Computed values

Task: estimate the rev-vdW-DF2 result for NH2 adsorbed on Mo(110) precovered with 3.6 PF3 per nm² (1.12 nm² cell).
Answer: nearest surface Mo distance from adsorbate N 2.16 Å and intra-adsorbate N–H bond length 1.03 Å